DFT results

We ran HSE06 hybrid DFT on Ga3AlP4 [P-43m, no. 215] and found that its calculated band gap is 2.3 eV.